Pd5Se4 (space group P21/c, #14) by r²SCAN -> density 8.32 g/cm³, energy above competing phases 31 meV/atom, cohesive energy 3.73 eV/atom, states at Fermi level 0.39 per eV per atom